PBEsol gives Pt4NiAg (P4/mmm) a net spin moment of 0.2 μ_B/atom. PBEsol predicts that Ca$_2$PtSi (P2$_1$/m) has a bulk modulus of 49 GPa. PBEsol gives Pt6IrFe (100) (I4/mmm) (7.7 Å film) a vacuum work function of 5.5 eV. r2SCAN gives W substituting for Ti (WTi) (site 3 of 3) in Zr$_2$Ti$_5$N$_7$ (I4/mmm) (x_W = 20%) a mean density of states in a window of roughly ±0.4 eV centred on E$_F$ of 0.445 states/eV per atom. r2SCAN+D3(BJ) gives HfZrSnS$_2$Se$_4$ (Cm) (remark: doubtful) a m$_e$* of 0.46 m0. EAM (force field) gives Ni$_8$Cu$_3$ (C2/m) a polycrystalline shear modulus in the Voigt-Reuss-Hill approximation of 73.32 GPa, a Hill-averaged Young's modulus of 193.1 GPa, a Poisson's ratio (Hill) of 0.317, an aggregate compressional wave velocity V$_P$ of 5.569 km s⁻¹, a S-wave velocity of the polycrystalline material of 2.883 km s⁻¹ and a Debye temperature from elastic constants of 428.2 K. HSEsol gives a neutral Cd-on-Pb antisite (site 4 of 4) in Pb4CdSe2Te3 (Cm) (30-atom cell) a computed largest eigenvalue gap in the neighborhood of the Fermi level of 1.076 eV and a computed electronic gap between occupied and empty levels of 1.076 eV. PET-OMat-S (machine-learned potential) predicts that a (100)-oriented La$_3$Mn$_2$N$_5$ surface (Immm) (7.2 Å thick layer) (remark: not the ground state) has an E$_{surf}$ of 1.2 J m-2. PBEsol predicts that a (100)-oriented K$_2$CaBr$_4$ surface (C2/m) (18.3 Å thick layer) has an E$_{vac}$ − E$_{CBM}$ of 1.8 eV. HSE06 predicts that a neutral Al vacancy in Sm3AlC (Pm-3m) (40-atom cell, from the pure elements) (remark: doubtful: it includes the strain energy of another functional's geometry) has a formation energy E$_f$ of 2.3 eV. r2SCAN gives Cd$_8$Te$_3$Se$_4$S (P3m1) a formation energy from the elements of -0.7 eV/atom. r2SCAN predicts that Ba$_6$PdN (C2/m) has a mean density of states in a window of roughly ±0.4 eV centred on E$_F$ of 0.955 states/eV per atom. PBEsol gives a (11$\bar{2}$0)-oriented TaSi$_2$C$_3$ surface (P3m1) (4.2 Å thick layer) an E$_{surf}$ of 1.4 J m-2. PET-MAD-S 1.6 (machine-learned potential) predicts that Si substituting for In (SiIn) (site 2 of 2) in AuAg$_{15}$In$_4$ (P4/mmm) (1-in-8 replacement) has a substitutional energy of 1.1 eV. PBEsol predicts that a neutral Cs-on-K antisite in Cs2K2CdP2 (R-3m) (49-atom cell) has a computed largest eigenvalue gap in the neighborhood of the Fermi level of 0.772 eV and a computed electronic gap between occupied and empty levels of 0.772 eV. LAK gives Yb$_6$O$_6$Se$_2$S (P$\bar{3}$1m) a hole effective mass (harmonic mean over directions) of 0.744 m0 and a 50th-percentile optical transition energy of 7.998 eV. r2SCAN+SOC predicts that Ag2CdSiS4 (I-42m) (remark: doubtful: it includes the strain energy of another functional's geometry) has a formation energy from the elements of -0.6 eV/atom. WC predicts that a neutral Ga antisite on the Pd site ($\mathrm{Ga_{Pd}}$) (site 5 of 5) in VPd$_{14}$Ga (P4/mmm) (32 atoms per supercell) has a mean density of states in a window of roughly ±0.4 eV centred on E$_F$ of 0.974 states/eV per atom. r2SCAN predicts that a neutral missing N atom (VN) (next to 4 Y and 2 Zr) in Y$_5$Zr$_3$N$_8$ (R$\bar{3}$m) (32 atoms per supercell) has an average nearest-neighbor outward relaxation at the defect site of 0.056 Å and a largest displacement magnitude among host-lattice atoms of 0.105 Å. HLE17 predicts that Rb3CrH6 (Fm-3m) has a largest atomic spin magnetic moment of 3.245 μB. AM05 predicts that Ga substituting for Hg (GaHg) in RbNaHg$_2$Br$_6$ (R$\bar{3}$) (1-in-8 replacement) has a total magnetization of the cell of 1 μB and a largest atomic spin magnetic moment of 0.361 μB. r2SCAN+SOC gives Al substituting for Si (AlSi) (site 2 of 2) in W$_2$TiSi$_2$C$_5$ (P3m1) (1-in-8 replacement) (remark: doubtful: it includes the strain energy of another functional's geometry) a substitutional energy of -0.3 eV. HSE06+D3(BJ) gives a neutral missing I atom (VI) (site 1 of 2) in AgI (silver iodide) (P6$_3$mc) (supercell of 32 atoms, under iodine-rich conditions) (remark: doubtful: it includes the strain energy of another functional's geometry) a formation energy E$_f$ of 3.5 eV. r2SCAN+SOC gives a neutral Sn antisite on the Rh site (SnRh) (site 3 of 3) in La$_2$Rh$_4$CuSn$_3$ (P$\bar{4}$m2) (30 atoms per supercell) a mean density of states in a window of roughly ±0.4 eV centred on E$_F$ of 0.520 states/eV per atom. PBEsol gives Lu substituting for Y (LuY) (site 2 of 2) in Y$_3$GeTe$_2$ (C2/m) (1-in-18 replacement) a mean density of states in a window of roughly ±0.4 eV centred on E$_F$ of 0.318 states/eV per atom. r2SCAN gives Mg3Rh3Ge (R-3m) a lattice parameter a of 8.456 Å and a lattice constant c of 5.411 Å. SCAN+rVV10 gives a (11$\bar{2}$0)-oriented MgVN$_2$ surface (R$\bar{3}$m) (5.8 Å thick layer) a vacuum work function of 3.4 eV. r2SCAN+SOC gives Zr6MoAg (C2/m) a mean density of states in a window of roughly ±0.4 eV centred on E$_F$ of 1.027 states/eV per atom. PBEsol gives In substituting for Mg in Ca2MgZn4Ge3 (P-4m2) (1 in 4) a substitutional energy of 0.2 eV. N12 gives Se substituting for I (SeI) (site 4 of 4) in CsFeI$_4$ (cesium tetraiodoferrate(III)) (P2$_1$/c) (1-in-16 replacement) (remark: not the ground state) a total magnetization of the cell of 19 μB and a largest atomic spin magnetic moment of 3.400 μB. r2SCAN gives Pd substituting for Cu (PdCu) in ZrCo$_4$Cu (F$\bar{4}$3m) (1-in-4 replacement) a lattice parameter a of 6.753 Å, an average distance from the impurity site to the 16 nearest atoms of 2.840 Å and a change in cell volume per atom of 0.787 %. LDA predicts that Pb substituting for Mg (PbMg) (5-fold site) in Mg$_5$Si$_3$ (I4/mcm) (1-in-40 replacement) has a mean density of states in a window of roughly ±0.4 eV centred on E$_F$ of 0.334 states/eV per atom.